Calculated properties

Compound; Symmetry; Case; Theory; Remark; Result
OH/NH-terminated β-Si₃N₄(0001) (6.0 OH/nm², 6.0 NH/nm²); -; "etch step (*N)SiF3 + HF(g) → *NH + SiF4(g) (HF breaking the last Si-N back bond, with a neighbouring group of the surface as the proton's relay; once the site has reacted with 2 HF), in-plane cell area of 1.50 nm²"; HSE06-D3(BJ)//r2SCAN+rVV10 with a ωB97M-V cluster correction; "not checked against measurements; the surface is metastable, as it has a lower form"; "adsorption energy of the pre-reaction complex (negative if exothermic) -0.55 eV; reaction energy from separated reactants to separated products -0.47 eV; ΔE (separated reactants → adsorbed products) -0.87 eV"
layered Ruddlesden-Popper perovskite Ba₄Ti₃O₁₀; -; unstressed; LDA; not checked against measurements; E − E(3 perovskite BaTiO₃ + 1 rock-salt BaO) -416.3 meV per formula unit
surface reaction CH₃CH(CH₃)NC(CH)NCH(CH₃)CH₃_ads → CH₃CH(CH₃)NC(C)NCH(CH₃)CH₃_ads + H_ads on CoSi₂(110), Co/Si termination; -; -; optB88-vdW//rev-vdW-DF2; not checked against measurements; reaction energy with each species adsorbed separately -0.02 eV
N on an interstitial site of the Al-terminated θ-CuAl₂(001) / Ta-terminated WC-type TaN(0001) coincidence interface; -; 1.08 nm² of interface per solute atom, surface cell ratio 3:15, relative rotation 15°, residual TaN strain 0.1% / -3.7%; r2SCAN; "this method missed its lab check; an idealized interface, with no sites tried inside the TaN; the host has moments that may be an artifact; the conductor would break within itself first; the fracture surfaces are metastable"; "solute-induced change in the work of separation per solute atom in the Rice-Wang model, solute on the TaN side after fracture (negative = embrittling) -0.88 eV; change in interfacial work of separation ΔW_sep per area, solute on the TaN side after fracture -0.13 J/m²"
a-InGaZnO (In:Ga:Zn = 1:3:2); -; "O atom (neighbours Ga at 1.87 Å (which has 4 O), Zn at 1.88 Å (3 O), In at 2.07 Å (5 O); 3.83 Å from the defect) at an O vacancy (charge 0; the missing O was bonded to 2 In, 1 Ga and 1 Zn; nearest metals In at 1.8 Å, Zn at 1.9 Å, In at 2.3 Å, Zn at 3.2 Å and Ga at 3.2 Å)"; LAK with a full core hole on r2SCAN geometries; "such values missed their lab check; a learned potential made the glass; includes a lasting rearrangement of the glass"; "O K-edge absorption onset shift relative to the same atom without the defect -0.45 eV; defect-induced shift of the same atom's O K-edge absorption centroid 0.35 eV"
molybdenum mononitride; Pnma, #62; vacancy-mediated Au diffusion, Mo-site substitution plus Mo vacancy, b < c < a cell convention; PBEsol on r2SCAN geometries; "not checked against measurements; the perfect host can distort, which makes this less sure; a structure wasn't relaxed in its final electronic state; activation energies built on it missed their lab check"; "Em along [010] 3.49 eV; upper estimate of the hopping barrier for two-dimensional migration within the (001) plane 3.61 eV; upper bound on the migration barrier for three-dimensional diffusion 3.66 eV; maximum saddle-point energy of the dopant-moving jumps, with the lowest dopant–vacancy pair as zero 3.49 eV"
Si-Si cleavage reaction between F⁻(aq) and the SiF₃-SiH₂OH cluster model of silicon; -; microsolvated by 3 extra waters, 1 mol/L etchant, associative route; DLPNO-CCSD(T)/CBS//B3LYP-D4 plus ωB97M-V/SMD solvation; this method missed its lab check; Gibbs free energy of the product complex relative to the separated reactants at 25 °C -153.2 kJ mol⁻¹
4H-SiC; P63mc; Ga on Si's site next to interstitial C, 4H polytype, charge 0, spin 1/2, on the quasi-cubic site of Si, about Cs symmetry, nucleus: C with 3 Si at 1.85 to 1.86 Å and 1 Ga at 1.96 Å, 2.86 Å from the atom with the most spin, mean of 2 alike; HSE06; -; "principal ¹³C hyperfine coupling constant of smallest magnitude 6.99 MHz; intermediate-magnitude principal value of the ¹³C hyperfine tensor 7.25 MHz; ¹³C hyperfine tensor eigenvalue with the largest absolute value 10.6 MHz; core contribution to A_iso(¹³C) -0.53 MHz"